With PW6B95-D3(BJ)//ωB97X-D3(BJ) (ωB97X-V for some structures), we obtain for the gas-phase oxidative-addition pathway from Ru(C₆H₆) + HBr to RuH(C₆H₆)Br (remark: the same calculation in ωB97M-V missed its lab check on activation energies; spin-contaminated) a Δ‡H at 298 K (singlet PES, referenced to separated reactants) of -17.5 kJ mol⁻¹.

Calculations on the reaction P=O + H2 → P(H)-OH of one molecule with one P=O bond in BPSG dielectric containing three boron and two phosphorus atoms per 14 silicon atoms (represented by Si₂₈B₆P₄O₇₅) (at one 1.45 Å bond picked as typical, with the attacked P bonded to O at 1.45, O at 1.57, O at 1.57 and O at 1.58 Å, and the double bond's O to 1 P) with r²SCAN+rVV10 (remark: this method missed its lab check on reaction energies; the glass is a bond-switching model) yield a reaction energy relative to the gas-phase molecule and the pristine glass (negative = exothermic) of 0.68 eV.